Simulation summary

1. WC-type molybdenum monocarbide(11-20), t_film = 5.8 Å: r2SCAN meta-GGA γ_surf 3.6 J/m2
2. CoFe (Cmmm), (100) surface, 5.6 Å film: EAM (force field) γ_surf 2.0 J/m2
3. alpha-quartz silica(0001), t_film = 7.3 Å: PW91 (remark: doubtful: it includes the strain energy of another functional's geometry) γ_surf 2.3 J/m2 [experiment: SiO2 (quartz, P3121): mean surface energy 0.78 J/m² (powder)]
4. CoAl6 (C2/m), (001) surface, 6.3 Å film: MEAM (force field) γ_surf 1.0 J/m2